DFT results

## monoclinic SrCaCd₄Se₆ (space group C2)
optB88-vdW results
remark: doubtful: it includes the strain energy of another functional's geometry
energy of mixing ΔE_mix (reference states: SrCa₅Se₆ and SrCd₅Se₆, both in space group C2/m): 13.28 meV/atom